[HSE06 on r2SCAN geometries] amorphous In-Zn oxide (In:Zn = 2:1), 96 O atoms, defect-free, quenched sample 7 (remark: such values missed their lab check; a learned potential made the glass): avg. ¹⁷O QCC magnitude (C_Q, all sites) = 2.91 MHz, average magnitude of C_Q(¹⁷O) for the 20 O atoms bonded to 3 metals = 4.32 MHz, average magnitude of C_Q(¹⁷O) for the 76 O atoms bonded to 4 metals = 2.54 MHz
[r2SCAN] Zr (space group P6_3/mmc, No. 194), stretched along [2-1-10], otherwise unconstrained: transverse strain perpendicular to the loading direction and to [0001] at 6.2% tensile strain = -2.4 %, transverse strain perpendicular to the loading direction and to [0001] at 7.5% tensile strain = -3.1 %
[LAK ΔSCF on r2SCAN geometries] amorphous In-Ga-Zn oxide (In:Ga:Zn = 1:3:6), Zn atom (with a share of the trapped electrons; neighbours O at 2.00, 2.06 and 2.12 Å; nearest metal Ga at 2.55 Å; 2.35 Å from the defect) at interstitial H (charge -1; as a hydroxyl; nearest metals Ga at 2.3 Å, Zn at 2.3 Å, Zn at 2.6 Å, Zn at 2.7 Å and Zn at 2.8 Å) (remark: not checked against measurements; a learned potential made the glass; metals trap two of the electrons, and in HSE06 such forms are almost never as stable as charge +1; without the cell's charged background, about 0.2 eV higher per unit of positive charge): ΔBE(Zn 2p) relative to the Zn mean in the defect-free film = 0.02 eV
[PBEsol] Rh (space group Fm-3m, No. 225), A-step kink (close-packed edge, square microfacet) on (111) terraces, unreconstructed vicinal (15 13 23) surface, kink spacing 12.0 Å, terrace width 8.7 Å, Rh atom with coordination number 8 (cutoff 3.20 Å): displacement u⊥ from the bulk lattice site (normal to the vicinal plane, positive outwards) = -0.11 angstrom, average relative bond-length change Δd/d_bulk = -1.2 %, centroid of the occupied d-projected DOS with respect to EF = -2.47 eV
[LDA + Kubo-Greenwood on PBEsol geometries] NiSi2 (space group Fm-3m, No. 225), randomly distributed substitutional Cl on Si sites, c = 12.1/100 per lattice site, or 18% relative to Si sites only, static ions, directional average (remark: the lattice partly rebuilt itself on relaxing; a cell changed shape, which a film might not allow): residual resistivity ρ0 = 203 μΩ·cm, residual resistivity per unit defect concentration = 17 μΩ cm per % of sites
[r2SCAN+rVV10] amorphous SiO2 with 1.4 free OH per nm², reaction Si(acnac)2* + Hacnac(g) → Si(acnac)3* + H* (on O) (acnac = 4-iminopent-2-en-2-olate) at a top Si atom (originally bonded to 4 O), 1.45 nm² cell (remark: not checked against measurements; a state is an ion pair, not a neutral adsorbed molecule; a state may be metastable; another Si also takes a fifth neighbour, which the equation doesn't show; crowded by its periodic images; one patch of a glass that a learned potential made; the site is in a strained three-membered ring; the surface is metastable, as it has a lower form): reaction energy for uptake of the ligand = -1.52 eV
[HSE06 on r2SCAN geometries] amorphous InGaZnO4 of low density (5.24 g/cm³), Zn atom (bonded to 4 O; 2.38 Å from the defect) at interstitial H (charge +1; as a hydroxyl; nearest metals Zn at 2.4 Å, Zn at 2.4 Å, Zn at 2.7 Å, In at 2.8 Å and Ga at 2.9 Å) (remark: such values missed their lab check; a learned potential made the glass; includes a lasting rearrangement of the glass): ⁶⁷Zn quadrupole coupling C_Q (eQV_zz/h) = 19.7 MHz
[r2SCAN] amorphous In-Zn oxide (In:Zn = 5:1), O atom (bonded to 4 In; 2.99 Å from the defect) at an O vacancy with one H 2.3 Å away (charge -1; as H on metal; the missing O was bonded to 1 In and 2 Zn; the metals nearest to the vacant site are Zn at 1.5 Å, Zn at 1.6 Å, In at 1.8 Å, In at 3.0 Å and In at 3.7 Å) (remark: not checked against measurements; a learned potential made the glass; it may ionize in a larger cell; metals trap two of the electrons, and in HSE06 such forms are almost never as stable as charge +1; without the cell's charged background, about 0.2 eV higher per unit of positive charge; with the core hole its sign may differ): ΔEB(O 1s, initial state) with respect to the pristine-film O average = 0.36 eV, ΔEB(O 1s, initial state) with respect to the same site in the defect-free cell = 0.13 eV